Computed values

When cubic CuZnCr4S8 (copper zinc chromium sulfide) [F-43m, cubic] (at 600 K) is calculated with DFT (r2SCAN) (remark: metallic, and in good metals electrons carry most of the heat; the lattice part leaves out scattering by electrons, so may be too high), the lattice thermal conductivity κ_L is 7.2 W/mK, the isotopically pure lattice thermal conductivity is 7.3 W/mK, the κ_ph with boundary scattering for 100 nm grains is 4.1 W/mK, the phonon thermal diffusivity is 3.1 mm²/s, the heat capacity at constant volume (C_v) is 2.30 MJ/(m³ K) and the heat-capacity-weighted anharmonic phonon linewidth as a percentage of frequency is 2.0.
We ran r2SCAN+U on orthorhombic CoPdPt2O6 (cobalt palladium platinum oxide) [Cmmm, orthorhombic] (at 300 K) and found that its κ_lat (a axis) is 24 W/mK, its phonon thermal conductivity along b is 20 W/mK and its c-axis lattice thermal conductivity is 39 W/mK.